DFT results

transition-state theory on r²SCAN+rVV10 run on F-covered Ge(001)-2×1, reaction H2(g) + F* → H* + HF(g) (exchange with a surface group; the two bonds swap partners) at a surface Ge atom, 2.56 nm² cell (remark: not checked against measurements) finished: log10(rate/s⁻¹) per free site from the gas at 1 Torr, 300 °C = -8.5, log10(rate/s⁻¹) per free site from the gas at 1 Torr, 400 °C = -6.6, log10(rate/s⁻¹) per free site from the gas at 1 Torr, 500 °C = -5.2